Formula; Space group; Case; Method; Remark; ΔE_sub [eV]
CrB-type TaB; -; point defect Cd(Ta), 1 in every 14 substituted; DFT (PBEsol); -; 4.61
TiSi2-type RuAl2; -; point defect Tc(Ru), 1 in every 8 substituted; r2SCAN meta-GGA; -; 0.98
Sc2MnS4; I4_1/amd, no. 141; point defect In(Sc), 1 in every 8 substituted; DFT-LDA; "not the ground state; doubtful: it includes the strain energy of another functional's geometry"; 3.85
Sr2RuPt3Ge4; P-4m2, no. 115; point defect Ni(Pt) (4-fold site), 1 in every 9 substituted; r2SCAN meta-GGA; -; 1.16
ordered SnSi1.5Ge1.5C; C2, no. 5; point defect Fe(Sn), 1 in every 6 substituted; BLYP; doubtful: it includes the strain energy of another functional's geometry; 0.26
Ag8As; I4/mmm, no. 139; point defect Au(Ag) (next to 10 Ag and 2 As), 1 in every 24 substituted; r²SCAN+SOC; -; -0.10
Sc3S4; P-1, no. 2; point defect Te(S) (5-fold site), 1 in every 16 substituted; HSE06 hybrid DFT; -; 1.86
Ba2LaTaO6; R-3, no. 148; point defect K(La), 1 in every 4 substituted; r²SCAN+D3(BJ)-ATM; doubtful: it includes the strain energy of another functional's geometry; 9.28
Ga2AlSb3; Pmm2, no. 25; point defect Sn(Ga) (site 2 of 3), 1 in every 8 substituted; HSE06 hybrid DFT; doubtful; 1.30
antiferrodistortive SrTiO3; -; point defect C(O) (4-fold site), 1 in every 24 substituted; SOGGA; -; 8.81
Rh2Al5; P6_3/mmc, no. 194; point defect Si(Al) (next to 8 Al and 4 Rh), 1 in every 20 substituted; SevenNet-0 (machine-learned potential); -; 0.33
ZnAlNO; Pca21; C substituting for N, 1 in 8; PET-OMat-S (machine-learned potential); -; 4.17
β-Al2TiO5; -; point defect Zr(Ti), 1 in every 6 substituted; WC; doubtful: it includes the strain energy of another functional's geometry; -0.33
Ti2NbVO8; Immm, no. 71; point defect Ru(Ti), 1 in every 8 substituted; DFT (PBEsol); -; 5.62
YFeIrSi2; I-4m2; Al substituting for Fe, 1 in 5; DFT (PBEsol); -; 0.52
FeAlGe; I4mm; Sb substituting for Ge, 1 in 9; mBEEF; doubtful: it includes the strain energy of another functional's geometry; 1.28
Ni3ZnSi2; P6/mmm, no. 191; point defect Co(Ni), 1 in every 18 substituted; DFT (PBEsol); -; 0.16
CoGaSn; F-43m, no. 216; point defect Si(Ga), 1 in every 8 substituted; OFR2; -; 0.00
Sr3GaSb3; P2_1/c, no. 14; point defect Cd(Ga) (site 1 of 2), 1 in every 8 substituted; HSE06 hybrid DFT; doubtful: it includes the strain energy of another functional's geometry; 0.49
Zn3Al2Sn3N8; P-4, no. 81; point defect Ga(Al) (site 2 of 2), 1 in every 4 substituted; r2SCAN meta-GGA; -; 1.95
CdI2; P-3m1; Zn substituting for Cd (site 3 of 3), 1 in 12; HSE06+D3(BJ); doubtful: it includes the strain energy of another functional's geometry; 0.33
MgCu2In; P63/mmc; Au substituting for Cu, 1 in 12; optB88-vdW; doubtful: it includes the strain energy of another functional's geometry; -0.65
MAX-phase Ta2GaC; -; point defect Pb(Ta), 1 in every 16 substituted; OFR2; doubtful: it includes the strain energy of another functional's geometry; 4.96
TaW2MoN4; P-6m2; C substituting for N (next to 3 Mo and 3 W), 1 in 16; DFT (PBEsol); -; 0.33
HfSnS2Te2; P3m1, no. 156; point defect As(Te) (site 4 of 4), 1 in every 12 substituted; r²SCAN+D3(BJ); -; 0.78
Sr2Ga3Al5; C222; Ni substituting for Al (site 2 of 4), 1 in 15; r2SCAN meta-GGA; -; -0.50
MgSnIn4S8; R3m; Hg substituting for In (6-fold site), 1 in 8; AM05; doubtful: it includes the strain energy of another functional's geometry; 0.72
La5CSe4; I4; S substituting for Se, 1 in 12; DFT (PBEsol); -; -0.41
Ti3Al2; R-3m, no. 166; point defect Hf(Ti) (next to 7 Al and 7 Ti), 1 in every 21 substituted; PET-OMat-S (machine-learned potential); -; 0.21
ordered AlP0.5As0.25Sb0.25; Amm2, no. 38; point defect Se(As), 1 in every 6 substituted; GAM; doubtful; 0.46
YScCS; P63mc; Si substituting for C, 1 in 8; MS1; doubtful: it includes the strain energy of another functional's geometry; 1.46
Co4InSe8; F-43m, no. 216; point defect Ge(In), 1 in every 4 substituted; r2SCAN meta-GGA; -; 0.31